| crystal | symmetry | system | method | remark | formation energy [eV] |
|---|---|---|---|---|---|
| Ge3SiO8 | P2/m | neutral O-site vacancy (site 4 of 4), 48-atom host supercell, chemical potentials taken from the elemental phases | SevenNet-l3i5 (machine-learned potential) | - | 4.10 |
| Ga6TeSe5 | - | neutral Ga-site vacancy (next to 1 Ga, 2 Se and 1 Te) in a sheet, 36-atom host supercell, chemical potentials taken from the elemental phases | DFT-PBEsol | - | 2.08 |
| Bi3SbTe6 | - | neutral Sb-on-Bi antisite (site 1 of 3) in a sheet, 20-atom cell, from the pure elements | DFT-PBE | - | 0.29 |
| rutile germanium(IV) oxide | P42/mnm | neutral O-site vacancy, Ge-rich environment, 24 atoms per supercell | DFT-PBE | doubtful: it includes the strain energy of another functional's geometry | 2.00 |
| GaAl3P3As | Pmm2 | neutral Al vacancy (site 3 of 3), 32-atom cell, from the pure elements | DFT-PBE | doubtful: the cell, or its vacuum, may be too small for this result | 4.19 |
| CuNiSe2 | P3m1 | neutral Ni-site vacancy (next to 3 Ni and 3 Se), 36-atom host supercell, chemical potentials taken from the elemental phases | DFT-PBEsol | - | 0.61 |
| InGaAs2 | Pm | neutral As self-interstitial, 32-atom host supercell, chemical potentials taken from the elemental phases | DFT-PBEsol | - | 2.29 |
| Sc3Al2N5 | R-3m | neutral Al on the Sc site (site 2 of 2), 40-atom host supercell, chemical potentials taken from the elemental phases | AM05 | doubtful: it includes the strain energy of another functional's geometry | 2.11 |
| InGa3TeSe3 | P3m1 | neutral Ga-site vacancy (next to 1 Ga and 3 Se), 32-atom supercell, -0.75% in-plane biaxial strain, (0001)-oriented in the ordered crystal's frame, pure-element reservoirs | DFT-PBE | doubtful: it includes the strain energy of another functional's geometry | 1.13 |
| corundum divanadium trioxide | - | neutral vanadium-site vacancy, O-rich environment, 40 atoms per supercell | DFT-PBE | doubtful: it includes the strain energy of another functional's geometry | -3.79 |
| NbWCN | Pmm2 | neutral C on the N site, 32-atom host supercell, chemical potentials taken from the elemental phases | r²SCAN+SOC | doubtful: it includes the strain energy of another functional's geometry | 1.23 |
| Al4PAs2Sb | Pm | neutral As-site vacancy (site 2 of 2), 32-atom host supercell, chemical potentials taken from the elemental phases | PET-OMat-S (machine-learned potential) | - | 3.01 |
| CsOs2O6 | I41/amd | neutral Cs-site vacancy, 36-atom host supercell, chemical potentials taken from the elemental phases | DFT-PBEsol | - | 3.69 |
| InAlN2 | P3m1 | neutral Cu in an interstitial position, 36-atom host supercell, chemical potentials taken from the elemental phases | PBE+rVV10L | doubtful: it includes the strain energy of another functional's geometry | 3.70 |
| B1 zinc monoxide | - | neutral O self-interstitial, O-rich environment, 32 atoms per supercell | DFT-PBE | - | 1.82 |
| CdHg3Zn2Te6 | P1 | neutral Hg-on-Zn antisite (site 2 of 2), 24-atom cell, from the pure elements | PET-OMat-S+D3(BJ) (machine-learned potential) | - | 0.58 |
| Sn2Si3Ge5 | Cm | neutral Ge on the Si site (site 2 of 3), 30-atom host supercell, chemical potentials taken from the elemental phases | DFT-PBE | doubtful | -0.07 |
| B2NP | P3m1 | neutral B-site vacancy (4-fold site), 36-atom host supercell, chemical potentials taken from the elemental phases | PET-OMat-S (machine-learned potential) | - | 1.21 |
| WVS2Se2 | P-6m2 | neutral W-site vacancy, 24-atom host supercell, chemical potentials taken from the elemental phases | PET-OMat-S (machine-learned potential) | doubtful: it includes the strain energy of another functional's geometry | 4.22 |
| Ba2Hf7O16 | R-3 | neutral O-site vacancy (site 1 of 4), 25-atom host supercell, chemical potentials taken from the elemental phases | SevenNet-0 (machine-learned potential) | - | 7.36 |
| PtSeTe | P3m1 | neutral Se on the Te site, 27-atom host supercell, chemical potentials taken from the elemental phases | DFT-PBE | doubtful: it includes the strain energy of another functional's geometry | -0.17 |
| PdNi3Si4 | P21/m | neutral O interstitial, 32-atom cell, from the pure elements | DFT-PBE | - | 0.75 |
| TaMoN2 | P3m1 | neutral H interstitial, 32-atom cell, from the pure elements | PET-OMat-S (machine-learned potential) | - | 1.79 |
| WMoS2Se2 | P3m1 | neutral Se-site vacancy (site 1 of 4), 36-atom host supercell, chemical potentials taken from the elemental phases | PBE+D3(BJ) | - | 2.87 |